First-principles data

Formula & Space group & Case & Method & Result \\
\hline
monoclinic sodium nickel oxide & - & - & r2SCAN+U & RMS atomic displacement (Na, a axis, 298 K) 0.089 Å; square root of the b-axis mean-square displacement of Na at 298 K 0.086 Å; square root of the c-axis mean-square displacement (MSD) of Na at 298 K 0.086 Å; RMS atomic displacement (Ni, a axis, 298 K) 0.062 Å; square root of the b-axis mean-square displacement of Ni at 298 K 0.051 Å; square root of the c-axis mean-square displacement (MSD) of Ni at 298 K 0.065 Å \\
NdYb3S6 & P21/m, no. 11 & temp. 300 K & r2SCAN+rVV10 & median speed of the phonons responsible for heat conduction along the easiest heat-flow direction 1.4 km/s; median lifetime of phonons carrying heat along the best-conducting direction 13 ps \\
LiBaBi & P63/mmc, no. 194 & temp. 600 K & r2SCAN+rVV10 & ω at 50% κph accumulation (100 nm grains) 45 cm^-1; ω at 90% κph accumulation (100 nm grains) 71 cm^-1 \\
Ca3AlN3 & Cmce, no. 64 & - & DFT (r2SCAN) & largest phonon frequency in the Brillouin zone 710 cm^-1; highest LO phonon frequency at Γ 710 cm^-1; phonon band center 335 cm^-1; Debye temperature from the mean phonon frequency 642 K; maximum phonon gap 25 cm^-1; zero-point energy correction 62.2 meV atom⁻¹ \\
AgTa2F12 & P-1, no. 2 & - & r2SCAN+rVV10 & percent expansion of the a axis for 1% volume expansion 0.47; relative change in lattice constant b (%) for a volume expansion of 1% 0.31; axial strain εc (%) at a volume strain of 1% 0.28 \\
ordered Bi2Te1.5Se1.5 & Cm, no. 8 & temp. 300 K & r2SCAN+rVV10 & phonon frequency below which 50% of the heat is carried 21 cm^-1; phonon frequency below which 90% of the heat is carried 62 cm^-1 \\
CuIn5Se4S4 & P-42m, no. 111 & - & HSE06+SOC & S_undoped(900 K) -670 μV/K \\
ordered Sc2Te2.5S0.5 & C2/m, no. 12 & temp. 600 K & r2SCAN+rVV10 & ω at 50% κph accumulation (100 nm grains) 47 cm^-1; ω at 90% κph accumulation (100 nm grains) 103 cm^-1 \\